Simulation summary

PET-OMat-S (machine-learned potential) predicts that Ga₂Al₂BP₅ (Cm, no. 8) has a volume of 18.8 Å³/atom. GGA-PBEsol gives TiFeCuAl (F4̄3m, no. 216) a volume of 12.6 Å³/atom. GGA-PBEsol predicts that SrZnSn₂ (P2₁/m, no. 11) has a volume of 26.4 Å³/atom. MACE-MPA-0 (machine-learned potential) gives Ca₄Cu₈SiGeAs₆ (I4̄2m, no. 121) a volume of 17.8 Å³/atom. GGA-PBEsol predicts that La₂ScInO₆ (P2₁/c, no. 14) has a volume of 13.5 Å³/atom. EAM (force field) predicts that PdAu₄Ag₃ (I4/mmm, no. 139) has a volume of 16.5 Å³/atom. GGA-PBEsol predicts that In₆Al₇ (R3̄m, no. 166) has a volume of 20.8 Å³/atom. r²SCAN gives In₃Ga₂As₄Sb (R3m, no. 160) a volume of 27.5 Å³/atom. r²SCAN gives PtSe (P4₂/m, no. 84) a volume of 19.9 Å³/atom. r²SCAN predicts that Hg₆ZnCdTe₈ (P1, no. 1) has a volume of 34.6 Å³/atom. HSE predicts that Ba₃Sr₃TiO₈ (C2/m, no. 12) has a volume of 18.4 Å³/atom. SevenNet-l3i5 (machine-learned potential) predicts that TaZn3 (P63/mmc) has a volume of 15.3 Å³/atom.